Simulation summary

According to r2SCAN ΔSCF on r2SCAN+rVV10 geometries, a surface Al atom (bonded to 5 O, and to N of the adsorbate; 1.9 Å below the adsorbate-free surface's top heavy atom) beside intact adsorbed HNMe2 on amorphous Al2O3 with 7.2 OH per nm² (coverage 0.90 per nm²) (remark: one small patch, and a learned potential made the glass; the surface is metastable, as it has a lower form) has an Al 2p3/2 core-level shift with respect to the substrate line of 0.54 eV, an initial-state Al 2p3/2 chemical shift referenced to the substrate signal of 0.46 eV and a final-state term of ΔE_B(Al 2p3/2) relative to the substrate peak of 0.08 eV.
According to r2SCAN + spin-orbit coupling, MoSi2-type Au2Al (r2SCAN-relaxed structure) (remark: the lattice has imaginary phonons at 295 K in one or more functionals) has a v_F (Fermi-surface average) of 12.6 ×10⁵ m/s.
At the rev-vdW-DF2 level, the reaction Ru(EtCp)(dmpd)* → Ru(dmpd)* + (EtCp)* on Ru(0001) precovered with 0.6 dmpd per nm² (1.59 nm² cell, dmpd: 2,4-dimethylpentadienyl) (remark: DFT didn't follow the whole path; the saddle is mainly another motion than the bond's breaking) shows a length of the breaking Ru-C bond in the transition state of 2.15 Å, a TS imaginary mode frequency with a frozen slab (absolute value) of 67 cm-1, a Bader charge on the adsorbate in the transition state (net) of -0.24 e and a change in forward activation energy on including zero-point energy of -0.13 eV.
According to r2SCAN+rVV10, the reaction SiH3(NiPr2) → SiH2(NiPr2)* + H* (SiH3(NiPr2) = (diisopropylamino)silane) at a full inhibitor layer of (dimethylamino)trimethylsilane (bound by SiMe3(NMe2) → SiC5H14N* + ½ H2; 2.0 per nm²), less one molecule per cell, on clean molybdenum (110) surface (cell footprint 1.54 nm²) (remark: not checked against measurements; other bonds change too) has a ΔE, separated reactants → adsorbed products of -4.49 eV.
At the r2SCAN+rVV10 level, the reaction O-H* + HfCp2Cl2 → O-Hf(C5H5)Cl2* + CpH (HfCp2Cl2 = dichlorobis(cyclopentadienyl)hafnium) at a full inhibitor layer of (dimethylamino)trimethylsilane (bound by SiMe3(NMe2) + H* → SiC3H9* + C2H7N; 2.8 per nm²) on amorphous SiO2 with 4.1 OH/nm² (cell footprint 1.45 nm²) (remark: not checked against measurements; a spectator ligand has slipped on or left its metal; one patch of a glass that a learned potential made; the slab has a lower form) shows a ΔE, separated reactants → adsorbed products of 2.96 eV.
At the r2SCAN+rVV10 on rescaled rev-vdW-DF2 geometries level, As in place of one Si atom in the top plane of the Si/Ti-terminated Ti5Si3(0001) surface (remark: the same calculation in rev-vdW-DF2 missed its lab check on pure metals; the slab may have a lower magnetic state) shows a ΔE for host + AsH3(g) → host with As in place of one Si + 3/2 H2(g) + Si(s) of -2.05 eV and a seg. energy (ref. like site at depth 5.1 Å, negative favors this site) of -0.86 eV.
According to scalar-relativistic r2SCAN, a pair of neutral Li and As atoms in vacuum (energetically most favorable electronic state identified) has a HOMO eigenvalue at an interatomic distance of 0.1 Å of -9.06 eV, a HOMO eigenvalue at an interatomic distance of 0.125 Å of -8.91 eV, a HOMO eigenvalue at an interatomic distance of 0.15 Å of -8.74 eV, a HOMO eigenvalue at an interatomic distance of 0.2 Å of -8.51 eV, a HOMO eigenvalue at an interatomic distance of 0.25 Å of -8.44 eV and a HOMO eigenvalue at an interatomic distance of 0.3 Å of -8.40 eV.
At the r2SCAN level, interstitial H near the interface of amorphous HfO2 on amorphous InGa3Zn2O8 (4.9 Å into the amorphous InGa3Zn2O8 from interface 1, bonded to 1 O at charge +1, bonded to 1 Ga + 1 Zn at charge -1) (remark: one site in one model; one charge is only metastable; a charge may be bound only by the small cell; its depth differs with its charge; the same calculation in HSE06 missed its lab check) shows a +1/0 trap level above the valence band edge of amorphous InGa3Zn2O8 of 4.81 eV.
At the r2SCAN level, an In atom (bonded to 5 O; 3.39 Å from the defect) at interstitial H (charge -1; as H on metal; nearest metals Zn at 1.7 Å, In at 1.9 Å, Zn at 2.9 Å, In at 2.9 Å and In at 3.4 Å) in low-density amorphous structure of InGaZnO4 at 5.53 grams per cubic centimetre (remark: such values missed their lab check, which had only other elements; a learned potential made the glass; usually not the lowest form at this charge) shows a ¹¹⁵In nuclear quadrupole coupling constant (C_Q) of 192 MHz and a η_Q of 0.38.
At the r2SCAN level, an isolated 1.18 nm thick (111) slab of Al3Sc (Pm-3m) (5 atomic layers thick, top surface covered by an ordered fluorine overlayer at 3.5 atoms nm⁻²) shows a F height above the topmost atom of the film of 1.27 Å, a minimum distance between adsorbed F and its nearest Al neighbor of 1.81 Å and a minimum distance between adsorbed F and its nearest Sc neighbor of 2.13 Å.
At the PBE0-D3(BJ)/SMD//B3LYP-D4 level, the aqueous cleavage of the Ge-O bond of Ge(GeH3)3-OGeH3 (a cluster model of germanium's native oxide) by water (3 further explicit waters, in pure water, direct path with no adduct) (remark: this method missed its lab check) shows a Gibbs free energy of the reactant complex relative to the separated reactants at 25 °C of 6.9 kJ/mol, a Gibbs free energy of the transition state (Ge–O formation, Ge–O cleavage and 4 H transfers) relative to the separated reactants at 25 °C of 100.8 kJ/mol and a ΔG of the product complex vs. separated reactants (25 °C) of 16.1 kJ/mol.
According to r2SCAN-D4//ωB97X-D3(BJ), the gas-phase dissociative electron attachment e⁻ + GeHMe2Cl → GeHMe2 + Cl⁻ (remark: not checked against measurements) has an E_th (thermochemical, 0 K) of 0.76 eV.
At the ωB97X-D3(BJ) level, the transition state for the gas-phase addition reaction MoO2Cl2 + H2 → MoH(O)(OH)Cl2 (singlet pathway) shows a magnitude of the imaginary vibrational frequency of 1744 cm-1, a d(Mo–H) of the additional bond between the reactants of 1.86 Å, a MBO(Mo–H) for the additional bond between reactants 1 and 2 of 0.25 and a Hirshfeld charge of the first reactant fragment of -0.08 e.
According to HSE06, the complex formed by a nitrogen vacancy and a phosphorus substitutional on nitrogen (VN–PN) in wurtzite GaN (P6_3mc) (in the lowest-energy configuration along its migration path) (remark: a rival form or path lies close; not checked against measurements) has a lowest diagonal component of the elastic dipole tensor in its principal axes, for charge state +1 and a Fermi level at the valence band edge (positive if it swells the crystal) of 12.8 eV, a P_2 (principal elastic dipole components ordered P_1 ≤ P_2 ≤ P_3, positive = expansive), q = +1, E_F = E_VBM of 17.8 eV and a highest elastic dipole principal value for the defect with charge +1, Fermi level at the top of the valence band (expansion positive) of 18.7 eV.
According to DD-PBE0, absorbed moisture (a single H2O, molecular or as two -OH groups) in amorphous indium-gallium-zinc oxide with a metal atom ratio of 5:1:6 (at a site beside a void where it rests at charge 0 as two hydroxyls, with O bonded to In at 2.16 Å, In at 2.23 Å, Zn at 2.42 Å, and O bonded to In at 2.17 Å, Zn at 2.19 Å, In at 2.25 Å) (remark: a learned potential made the glass; not checked against measurements, and a related check on crystals missed; one site in one model; includes a lasting rearrangement of the glass) has an E(2 OH) − E(intact molecule) of -0.84 eV.
At the LAK on r2SCAN geometries level, an O atom (neighbours Ga at 1.93 Å (which has 4 O), Ga at 1.96 Å (4 O), Ga at 1.99 Å (4 O), In at 2.44 Å (4 O); 2.37 Å from the defect) at an O vacancy holding two H (charge 0; as two H on metals; the missing O was bonded to 2 In and 1 Ga; nearest metals In at 1.8 Å, Ga at 1.8 Å, In at 2.3 Å, Ga at 3.1 Å and Ga at 3.2 Å) in a-InGaZnO (In:Ga:Zn = 1:3:2) (remark: such values missed their lab check; a learned potential made the glass) shows a ¹⁷O quadrupole coupling constant (C_Q) of 3.60 MHz and a η_Q of 0.41.
According to PBEsol ΔSCF on HSE06 geometries, a Hf atom (bonded to 7 O at 2.02 to 2.44 Å; 1.8 Å into the amorphous HfO2 from the SiO2/HfO2 interface nearest the channel's lower face) in a stack of Al-incorporated HfO2/SiO2 on Si(001) (remark: atoms' shifts narrowly missed their lab check; one small model of the interface; a final state kept from drawing electrons into an empty level; the frozen core made Hf's shifts 21% too large in test molecules) has a Hf 4f binding energy shift relative to the average inside the amorphous HfO2 of 0.36 eV, a Hf 4f binding-energy shift in the initial-state approximation, referenced to the mean line inside the amorphous HfO2 layer of 0.31 eV and a Hf 4f binding-energy shift due to final-state effects (reference: average line inside the amorphous HfO2 film) of 0.05 eV.
At the ωB97M-V//ωB97X-D3(BJ) level, Cl loss from InF2Cl⁺ to give InF2⁺ in the gas phase (remark: not checked against measurements) shows a ΔE_diss(0 K) of 0.88 eV.
At the PBEsol level, monoclinic (P21/c) Hf0.5Zr0.5O2 with V on 6.25% of the cation sites and N on 3.12% of the anion sites (stress-free, one quasi-random Hf15Zr15V2O62N2 cell) (remark: not checked against measurements) shows a calculated bandgap energy (counting any defect levels) of 2.28 eV.
According to BEEF-vdW + harmonic transition-state theory on rescaled rev-vdW-DF2 geometries and vibrations, outward diffusion of O at the Al-terminated γ-TiAl(110) surface (indices of the four-atom cell, the most weakly bound atom of an adsorbed layer of 4.4 O atoms/nm² (3 per cell), with the others left on the surface, from its most stable site up to 2.15 Å deep to that on the surface) (remark: not checked against measurements; the shallow and deep sites lie at nearly one depth) has a lg(k/s⁻¹) at 200 °C of 4.2, a lg(k/s⁻¹) at 300 °C of 5.7 and a lg(k/s⁻¹) at 400 °C of 6.8.
At the harmonic transition-state theory on optB88-vdW//rev-vdW-DF2 level, the reaction BHF* → BH* + F* on W(110) (remark: the same calculation in rev-vdW-DF2 missed its lab check on barriers) shows a 200 °C forward rate constant, log10(k/s⁻¹) of 1.1, a 300 °C forward rate constant, log10(k/s⁻¹) of 3.0, a 400 °C forward rate constant, log10(k/s⁻¹) of 4.4 and a log10 of the backward rate constant in site⁻¹ s⁻¹ at 300 °C and unit coverages of 3.6.
At the B2GP-PLYP-D3(BJ)//ωB97X-D3(BJ) level, the gas-phase reaction e + (LiBr)2 → LiBr + LiBr⁻ (dissociative attachment) (remark: not checked against measurements) shows an E_th (thermochemical, 0 K) of 1.48 eV.
According to ωB97M-V//ωB97X-D3(BJ), the reaction ReBr2(g) + e⁻ → ReBr⁻(g) + Br(g) (remark: not checked against measurements) has an E_th (thermochemical, 0 K) of 1.97 eV.
According to PBE0-D3(BJ)//ωB97X-D3(BJ), the product adduct in the gas-phase ligand-exchange reaction of ScCl3 with AlI3 to give ScCl2I and AlClI2 (singlet spin state) (remark: not checked against measurements) has a relative enthalpy at 298 K (vs. separated reactants) of -157.2 kJ/mol.